Zn$_3$Sn$_2$Ge$_5$P$_6$ [I-43m] by r2SCAN+rVV10 -> hydrogenic donor binding energy 13.9 meV, effective Bohr radius of a hydrogenic donor 38.8 angstrom, static permittivity ε$_s$ in the screened Coulomb potential of a point charge 13.3
cubic barium metastannate [Pm-3m] by HSE06 -> calculated bandgap 2.51 eV; vs experimental value: band gap = 3.1 eV (perovskite)
cupric chromite [I4$_1$/amd], start: r²SCAN+U by G0W0 from r2SCAN+U -> bandgap from one-shot GW on top of r2SCAN+U 1.51 eV, minimum spin-conserving direct band gap (G0W0 on r2SCAN+U) 1.57 eV, conduction band edge spin splitting (G0W0 on r2SCAN+U) 1.68 eV, VBM spin splitting from G0W0 with an r2SCAN+U starting point 1.42 eV
Zn$_4$PSeSBr [I-4], (103) face by r2SCAN -> surface energy 0.53 J m-2
Ti2Pt3Al2Ge2 [P3m1] by r2SCAN -> bulk modulus B 155 GPa
Au$_6$AlSe$_2$ [P2$_1$/m] by r2SCAN -> magnetization M 0.00 μB/atom
CaAs$_2$O$_6$ [C2/c] by HSE06 -> ΔE$_f$ -1.76 eV atom⁻¹
HgZn2BeTe4 [P-42m] by r2SCAN -> volume per atom 28.6 A^3/atom
WMn2B4 [Immm] by PBEsol -> magnetization M 0.48 μB/atom
CuPb$_2$Sn [I4/mcm], (001) face, slab: large by r2SCAN -> DFT-r2SCAN adsorption energy of atomic hydrogen 0.57 eV
InBH$_4$ [F-43m], (210) face by DD-RSH-CAM, as a correction to r2SCAN+rVV10 -> ionisation energy (DD-RSH-CAM) 6.18 eV, depth of the DD-RSH-CAM conduction band minimum below the vacuum level 1.65 eV
calcium nitride fluoride [I4$_1$/amd], atoms: as cut by DD-RSH-CAM -> calculated electronic band gap from the dielectric-dependent range-separated hybrid DD-RSH-CAM 3.59 eV